crystal & symmetry & functional & result \\
\hline
LuNbSe₄ & C2/c, #15 & optB88-vdW & electronic DOS in a window of about ±0.4 eV centered on the Fermi energy 0.134 states/eV per atom \\
Rb₃YCl₆ & R3̄, #148 & LDA & cell volume per atom 31.5 Å3/atom \\